crystal  space group  method  result
Fe3GaSn2  P6/mmm, No. 191  DFT (r2SCAN)  density 7.68 g/cm^3; E_compound − E_competing phases 88 meV/atom; energy of cohesion 3.87 eV/atom; electronic density of states at the Fermi level N(EF) 0.31 per eV per atom
MgZrRu2H6  Fm-3m, No. 225  DFT (r2SCAN)  net magnetic moment μ 0.00 Bohr magnetons per atom
AlSiTe  R-3m, No. 166  DFT (r2SCAN)  largest principal effective mass of holes 1.47 m0; splitting between the top two valence bands at the VBM 0.84 eV; smallest energy separation to the next band among states near the valence band maximum 0.74 eV; abs(Ev↑ − Ev↓) 0.00 eV
(3 1 -1) Ag4BiIn3(SeO4)8 surface  C2/m, No. 12  DFT (r2SCAN)  specific surface energy 0.37 J/m^2